Calculated properties

Al(Me-amd)(CH3)* → Al(CH3)* + Me-amd* on Al/Sc-terminated Al3Sc(111), Me-amd: N,N'-dimethylacetamidinate
functional: rev-vdW-DF2
remark: this method puts whole depositions too far uphill
energy of reaction with all species adsorbed separately: 0.00 eV

OH-terminated amorphous SiO2 (4.1 OH nm⁻²), reaction O-[C8H11O2Si]* + Ru(EtCp)2 → O-Ru(EtCp)* + [C8H11O2Si]EtCp (Ru(EtCp)2 = bis(ethylcyclopentadienyl)ruthenium) at a full inhibitor layer of trimethoxy(phenyl)silane (bound by SiPh(OMe)3 + H* → SiC8H11O2* + CH4O; 2.1 per nm²), less one molecule per cell,, 1.45 nm² of surface per supercell
functional: HSE06-D3(BJ)//r2SCAN+rVV10
remark: not checked against measurements; one patch of a glass that a learned potential made; the reference layer relaxed to a lower form; the slab has a lower form
reaction energy to the adsorbed products, relative to the separated reactants: 3.30 eV
reaction energy between isolated reactants and isolated products: 3.82 eV

reaction NiCp2* → Ni(cyclo[CCHCHCHCH])(Cp)* + H* on Ni-terminated δ-Ni2Si(100) (axes b < a < c)
functional: RPBE//rev-vdW-DF2
remark: this method puts whole depositions too far uphill
energy of reaction with all species adsorbed separately: -1.34 eV

Ta(NH3)Br4* isomerization to Ta(HBr)(NH2)Br3* on ε-TaN(10-11) (N termination)
functional: rev-vdW-DF2
remark: this method puts whole depositions too far uphill
energy of reaction with all species adsorbed separately: 1.27 eV

the reaction CH3CCHCCH2* → CH2CCHCCH2* + H* on Ni/Si-terminated NiSi(111)
functional: r2SCAN+rVV10//rev-vdW-DF2
remark: not checked against measurements
energy of reaction with all species adsorbed separately: -0.21 eV

reaction Al(Me-amd)(CH3)2* → Al(Me-amd)(CH3)* + CH3* on Ru(0001), Me-amd: N,N'-dimethylacetamidinate
functional: RPBE//rev-vdW-DF2
remark: this method puts whole depositions too far uphill; a bond is so stretched that an adsorbate may be little more than its pieces
energy of reaction with all species adsorbed separately: -0.61 eV

the reaction MoO2(NH)* → MoO(OH)N* on Mo/N-terminated β-Mo2N(001)
functional: r2SCAN+rVV10//rev-vdW-DF2
remark: this method puts whole depositions too far uphill
energy of reaction with all species adsorbed separately: 0.42 eV

bare Cu(111) surface, reaction SiPh(OMe)3 → C9H13O3Si* + H* (by C-H scission; SiPh(OMe)3 = trimethoxy(phenyl)silane), 1.48 nm² of surface per supercell
functional: RPBE//r2SCAN+rVV10
remark: not checked against measurements
reaction energy to the adsorbed products, relative to the separated reactants: 2.22 eV

reaction Ti(CH3CH(CH3)O)3N* → Ti(CH3CH(CH3)O)3* + N* on N/Ti-terminated TiN(100)
functional: optB88-vdW//rev-vdW-DF2
remark: this method puts whole depositions too far uphill
energy of reaction with all species adsorbed separately: 2.52 eV

CH2CH2OH* → CH2CHOH* + H* on Co(0001)
functional: optB88-vdW//rev-vdW-DF2
remark: not checked against measurements
energy of reaction with all species adsorbed separately: -0.28 eV

Mo(PF3)2* → Mo(PF3)* + PF3* on Mo(110)
functional: r2SCAN+rVV10//rev-vdW-DF2
remark: this method puts whole depositions too far uphill
energy of reaction with all species adsorbed separately: 0.46 eV

pristine C54-TiSi2(001), reaction Ru(chd)(CO)3 → C9H7O3Ru* + H* (by C-H scission; Ru(chd)(CO)3 = tricarbonyl(1,3-cyclohexadiene)ruthenium), 1.57 nm² of surface per supercell
functional: rev-vdW-DF2//r2SCAN+rVV10
remark: not checked against measurements; the product is barely a minimum; the slab has a lower form
reaction energy to the adsorbed products, relative to the separated reactants: -2.09 eV